DFT results

Formula	System	Theory	Remark	Result
the reaction SiCl* + H* → HCl* + Si* on Si-terminated tetragonal MoSi2(112) precovered with 14.5 O per nm²	1.24 nm² cell	rev-vdW-DF2	not checked against measurements; the surface itself rearranges; the layer rearranges into a higher form than its reference, and a lower one may exist; the layer has a lower arrangement that the search missed; may include a further rebuilding of the surface	reaction energy E_rxn, non-interacting separate adsorbates 1.62 eV
reaction Rh(acac)(cod)* + O* → Rh(cyclo[CH2CH2CHCHCH2CHCHCH])(acac)* + OH* on Rh(211)	acac: acetylacetonate, cod: 1,5-cyclooctadiene	rev-vdW-DF2	this method puts whole depositions too far uphill; an adsorbate's ring lies on the surface, and has nearly left its metal	reaction energy E_rxn, non-interacting separate adsorbates -0.88 eV
reaction Al(Me-amd)(C2H5)2* → Al(C2H5)2* + Me-amd* on Al/Cu-terminated η2-CuAl(001) (axes b < c < a)	Me-amd: N,N'-dimethylacetamidinate	rev-vdW-DF2	this method puts whole depositions too far uphill	reaction energy E_rxn, non-interacting separate adsorbates -0.26 eV
F/Ge(110) at a coverage of one F on every top-layer Ge atom	etch step (*Ge)GeF3 + *Ge-F → *Ge + *Ge + GeF4(g) (GeF4 leaving, with a neighbour's F; once the site has reacted with 2 F2), 1.36 nm² cell	rev-vdW-DF2//r2SCAN+rVV10	not checked against measurements; may include the relief of strain in an etched pit; other bonds change too	ΔE (adsorbed products, before desorption) 0.55 eV
hydroxylated m-HfO2(-111) with 2.3 terminal OH, 2.3 bridging OH and 2.3 H2O per nm²	reaction O-H* + SiCl4 → O-SiCl3* + HCl (first ligand exchange), 1.31 nm² cell	HSE06-D3(BJ)//r2SCAN+rVV10	not checked against measurements	ΔE_rxn (separated reactants → separated products, best site found) -0.97 eV
reaction HfCp2N* → HfCp2* + N* on Hf/N-terminated HfN(100)	-	rev-vdW-DF2	this method puts whole depositions too far uphill; an adsorbate's ring lies on the surface, and has nearly left its metal	reaction energy E_rxn, non-interacting separate adsorbates 2.32 eV
InGaZnO4 in non-crystalline form	reaction Zn-O + H2S → Zn-SH + H-O of one molecule with one Zn-O bond, at one 1.92 Å bond picked as typical, with the attacked Zn bonded to 4 O, and the leaving O to 1 Ga, 1 Zn and 1 In at angles of 110° and 113° to the bond	PBE0-D3(BJ) on r2SCAN+rVV10 geometries	the same calculation in r2SCAN+rVV10 missed its lab check on reaction energies; a learned potential made the glass; other bonds change too; the search is unsure in glasses with a metal	ΔE_rxn (vs. free molecule + empty glass, negative = favourable) 0.81 eV
the reaction Mo(N(CH3)2)4(NH3)* → Mo(N(CH3)2)4(NH2)* + H* on Mo/N-terminated β-Mo2N(001)	-	rev-vdW-DF2	this method puts whole depositions too far uphill	reaction energy E_rxn, non-interacting separate adsorbates -1.34 eV
amorphous Hf2Si2O5N2	reaction Hf-N + H2 → Hf-H + H-N of one molecule with one Hf-N bond, at one 2.22 Å bond picked as typical, with the attacked Hf bonded to 3 O and 4 N, and the leaving N to 4 Hf at angles of 94°, 112° and 113° to the bond	rev-vdW-DF2 on r2SCAN+rVV10 geometries	the same calculation in r2SCAN+rVV10 missed its lab check on reaction energies; a learned potential made the glass; other bonds change too; the search is unsure in glasses with a metal; the attacked bond doesn't fully break; includes a lasting rearrangement of the glass	ΔE_rxn (vs. free molecule + empty glass, negative = favourable) 1.63 eV
dissociation of adsorbed W(CH3)6 into adsorbed W(CH2)(CH3)5 and H on W(110)	-	rev-vdW-DF2	this method puts whole depositions too far uphill	reaction energy E_rxn, non-interacting separate adsorbates -3.23 eV
the reaction Si3H8* → SiH3SiH2* + SiH3* on Si-terminated TaSi2(10-12) precovered with 7.9 CH3 per nm²	1.53 nm² cell	rev-vdW-DF2	not checked against measurements; the surface itself rearranges; the layer rearranges into a lower form than its reference; an adsorbed state may be short-lived; it may split as it lands; the layer rearranges into a higher form than its reference, and a lower one may exist; the layer has a lower arrangement that the search missed	reaction energy E_rxn, non-interacting separate adsorbates -1.06 eV
reaction Hf(CH3)(Cp)* → Hf(CH3)* + (Cp)* on Si-terminated HfSi(210) (axes b < c < a)	-	r2SCAN+rVV10//rev-vdW-DF2	this method puts whole depositions too far uphill	reaction energy E_rxn, non-interacting separate adsorbates 1.73 eV
amorphous ZrSiO4	reaction Si-O + H2 → Si-H + H-O of one molecule with one Si-O bond, at one 1.67 Å bond picked as typical, with the attacked Si bonded to 4 O, and the leaving O to 1 Si and 2 Zr at angles of 126° and 129° to the bond	rev-vdW-DF2 on r2SCAN+rVV10 geometries	the same calculation in r2SCAN+rVV10 missed its lab check on reaction energies; a learned potential made the glass; the search is unsure in glasses with a metal	ΔE_rxn (vs. free molecule + empty glass, negative = favourable) 1.95 eV
hydroxylated (101) surface of α-cristobalite SiO2, 4.9 OH nm⁻², all single silanols	reaction O-BMe2* + O3 → O-BMe(OOOMe)* (oxidant's insertion; following O-H* + BMe3 → O-BMe2* + CH4; the grafted B is bonded to one O of the surface), 1.63 nm² cell	RPBE//r2SCAN+rVV10	not checked against measurements; other bonds change too	energy of the product relative to the separated reactants -2.34 eV
reaction Ru(C6H6)(chd)* + O* → Ru(cyclo[CH2CHCHCHCHCH])(C6H6)* + OH* on Ru(10-11)	chd: 1,3-cyclohexadiene	RPBE//rev-vdW-DF2	this method puts whole depositions too far uphill; an adsorbate's ring lies on the surface, and has nearly left its metal	reaction energy E_rxn, non-interacting separate adsorbates -1.55 eV
fragmentation of surface-bound Al(CH3CH(CH2)CH3)Cl into AlCl and CH3CH(CH2)CH3 adsorbates on the aluminum-terminated (100) facet of NiAl	-	RPBE//rev-vdW-DF2	this method puts whole depositions too far uphill	reaction energy E_rxn, non-interacting separate adsorbates -0.57 eV